Calculations on the band of the O-H stretch of weakly hydrogen-bonded OH bonded to Hf and Si (one mode per cell) at the reacting site after the step O-HfBr3* + NH3 → O-HfBr2(NH2)* + HBr (earlier: HfBr4 binds at O-H and loses Br as HBr) on α-cristobalite SiO$_2$(101) with a single-silanol density of 4.9 nm⁻² (1.6 nm² cell) with GGA-PBEsol (remark: such values missed their lab check in r2SCAN+rVV10; another conformer than in r2SCAN+rVV10; the product may have lower forms) yield a harmonic frequency of 3494 cm^-1.